Calculations on the reaction 1/2 Cl2(g) → Cl(surface) on initially bare Al(111), after adsorbing 3.6 Cl per nm² (0.83 nm² cell) with RPBE//r2SCAN+rVV10 (remark: r2SCAN+rVV10 missed its lab check; a rebuilt layer, which a real surface needn't reach) yield a mean reaction energy between zero coverage and this coverage of -1.79 eV and a coverage-averaged reaction energy, 1.2 nm⁻² → this coverage of -1.75 eV. With rev-vdW-DF2//r2SCAN+rVV10, we obtain for the reaction BH3(g) → BH2* + H* (dissociative adsorption) at the two atoms of one dimer (bare Ge and bare Ge) on otherwise H-passivated Ge(001)-2×1 surface (2.56 nm² surface cell) (remark: not checked against measurements) a binding energy before reaction (negative if bound) of -1.24 eV. Calculations on a neutral P atom on As's site in clean GaAs(001)-c(4×4)β (1.28 nm² cell) with r2SCAN+rVV10 (remark: this method missed its lab check) yield a segregation energy from the eighth atomic layer to the top atomic layer (negative if favourable) of 0.39 eV, a segregation energy from the eighth atomic layer to the second atomic layer (a fourfold site next to two anions) (negative if favourable) of 0.10 eV, a segregation energy from the eighth atomic layer to the second atomic layer (a threefold site next to one anion) (negative if favourable) of 0.24 eV, a segregation energy from the eighth atomic layer to the fourth atomic layer (negative if favourable) of -0.09 eV and a segregation energy from the eighth atomic layer to the sixth atomic layer (negative if favourable) of 0.01 eV. Calculations on MoF6 adsorbed on fluorinated α-Al2O3(0001), with 15.3 bridging F per nm² (coverage 0.73 per nm², intact) with r2SCAN+rVV10 (remark: not checked against measurements) yield an electronic adsorption energy ΔE_ads, exothermic negative of -0.28 eV. With ωB97M-V//ωB97X-D3(BJ), we obtain for bond cleavage in isolated InH2(NiPr2)⁻ giving InH2 + NiPr2⁻ (remark: not checked against measurements) an energy change on dissociation at 0 K of 2.38 eV. With HSE06-D3(BJ)//r2SCAN+rVV10 with a ωB97M-V cluster correction, we obtain for the etch step (*Si)(*SiH)2SiH + H2O(g) → (*SiH)2SiH(OH) + *SiH (H2O breaking the Si-Si back bond) on hydrogen-terminated silicon (110) with one Si-H bond per top-layer atom (1.25 nm² surface cell) (remark: not checked against measurements) a binding energy of the reactant to the surface (negative if bound) of -0.12 eV and an E_rxn (product minus isolated reactants) of -0.22 eV. With ωB97M-V/SMD//B3LYP-D4, we obtain for cleavage of the Zr–O bond of Zr(OH)3–OSi(OH)3, a molecular model of zirconium silicate, by HF together with H3O⁺ in water (reactants plus 3 explicit H2O, preformed etchant complex conc. 1 M, incoming group attaches to the metal first) (remark: this method missed its lab check; includes the metal's uptake of water; the metal may hold too few waters; forms with a further bridge, which can be much lower, were left out) a ΔE_elec of the reactant complex vs. separated reactants of -173.0 kJ/mol, an electronic energy change from the separated reactants to the first transition state (forming the Zr-F bond) of -156.3 kJ/mol, an Eel(INT1, bond intact, new non-water group on the metal) − Eel(separated reactants) of -214.3 kJ/mol, a second-step (2 H transfers) transition-state electronic energy relative to the reactants at infinite separation of -159.1 kJ/mol, an Eel(INT2) − Eel(separated reactants) with the bond intact and a new non-H2O ligand on the metal of -176.6 kJ/mol and a relative electronic energy of TS3 (Zr-O scission, separated reactants set to zero) of -147.7 kJ/mol. With RPBE//rev-vdW-DF2, we obtain for cleavage of hydrogen from surface-bound HCN, with CN and H both staying adsorbed, on Mo5Si3(110) terminated by silicon (remark: not checked against measurements) a reaction energy relative to isolated adsorbed species, without coadsorbate interactions of -0.36 eV. Calculations on the gas-phase reaction SiHMe3 + NH3 → SiHMe2(NH2) + CH4 with ωB97M-V//PBE0-D3(BJ) (remark: not checked against measurements; the barrier from the reactants' complex may be much higher) yield an apparent enthalpy barrier of the single step at 298 K, relative to infinitely separated reactants of 208.2 kJ/mol, a single-step activation free energy from separated reactants at 298 K and 1 bar of 248 kJ/mol, a single-step activation free energy from separated reactants at 500 K and 1 bar of 278 kJ/mol and a single-step activation free energy from separated reactants at 700 K and 1 bar of 307 kJ/mol. Calculations on the gas-phase dissociative electron attachment e⁻ + AlCl(OMe) → AlCl⁻ + OCH3 with B2GP-PLYP-D3(BJ)//ωB97X-D3(BJ) (remark: not checked against measurements) yield a thermochemical threshold at 0 K of 2.78 eV. With PBEsol, we obtain for wurtzite GaN containing 16.7 at.% lanthanum relative to total cations ((0001) film, εxx = εyy = 0%, single SQS cell (Ga40La8N48), single ferroelectric domain) (remark: the same calculation in r2SCAN+rVV10 missed its lab check) an effective piezoelectric coefficient d33,f of a clamped film along the film normal of 3.61 pm/V. With r2SCAN, we obtain for the P_Si–H_i center in 4H-carborundum (4H polytype, charge 0, Cs symmetry, local vibrational mode: the 3rd highest of 5) a mode kinetic energy fraction on the defect H of 0.95, a kinetic energy fraction of the mode localized on a C neighbor at 1.84 Å from the defect P of 0.02 and an angle between the c axis and the displacement of the defect H atom of 21 °.